## orthorhombic NdCrB4 (neodymium chromium boride) (#55), (101) face
r2SCAN results
work function: 3.69 eV

## 1T-TiTe2 (P-3m1)
r2SCAN+D4 results
highest Drude plasma frequency along any direction: 2.96 eV
ρ_0λ: 32.7 10⁻¹⁶ Ω m²
product of bulk resistivity and mean free path along the most favourable axis: 25.6 10⁻¹⁶ Ω m²
product of bulk resistivity and mean free path along the least favourable axis: 72.6 10⁻¹⁶ Ω m²

## hexagonal Mn10Ge3Si3 (#189)
r2SCAN results
net magnetic moment μ: 1.82 Bohr magnetons per atom

## tetragonal Sc-Ni-Zn compound Sc2Ni2Zn (#83)
r2SCAN results
ρ: 5.75 g/cm^3
ΔE vs. competing phases: 62 meV/atom
cohesive energy (E_coh): 4.20 eV/atom
DOS(E_F): 0.65 per eV per atom

## hexagonal Lu2NS (#194)
r2SCAN results
shear elastic modulus: 100 GPa
Young's modulus: 242 GPa

## tetragonal Cd3ZnS4 (cadmium zinc sulfide) (#121)
r2SCAN results
ρ: 4.64 g/cm^3
ΔE vs. competing phases: 9 meV/atom
cohesive energy (E_coh): 2.91 eV/atom

## SrCu2Sn2 (C2/m)
r2SCAN+rVV10 results
shear elastic modulus: 36 GPa
Young's modulus: 91 GPa

## orthorhombic Sc3SiSe2 (#71)
r2SCAN results
calculated band gap: 0.00 eV

## trigonal BaGeWO6 (#149)
r2SCAN results
maximum phonon frequency ω_max at the Gamma point (no NAC): 808 cm^-1
scattering efficiency S of the strongest band at Raman shifts from 120 to 400 cm⁻¹: 66.3 10⁻⁹ per cm and steradian
Raman area ratio A_peak/A_total (strongest peak within 120–400 cm⁻¹ over full spectrum): 10 %
Raman efficiency summed over all non-longitudinal modes between 120 and 400 cm⁻¹: 214.4 10⁻⁹ per cm and steradian

## hexagonal Li-Ca-Pb compound LiCaPb (#187)
r2SCAN results
bulk modulus: 33 GPa

## Ba2CuGeSi2 (Fmmm), (011) surface
r2SCAN results
specific surface energy: 0.78 J/m²

## tetragonal NdScSi (neodymium scandium silicide) (#139)
r2SCAN+rVV10 results
remark: 4f moments left out
maximum atomic magnetic moment μ_max: 0.25 Bohr magnetons
saturation magnetization: 0.16 T
Fermi-level spin polarization magnitude: 43 %
energy of the lowest non-ferromagnetic order relative to the ferromagnetic state: 13 meV per magnetic atom